Compound & Space group & System & Functional & Remark & Result \\
\hline
V$_2$AlC (vanadium aluminum carbide) & P6$_3$/mmc & one N atom captured by the V monovacancy, 3 Al and 2 V around N, counting V vacancy formation relative to pure V, N supplied by NH$_3$ with loss of H$_2$ & r²SCAN & not checked against measurements & solution energy without ZPE correction 3.86 eV; solution energy E$_{sol}$ including zero-point energy 3.44 eV \\
TaN & P-6m2 & Os on Ta's site & r²SCAN & not checked against measurements & solution energy of Os relative to bulk Os and bulk Ta 4.96 eV \\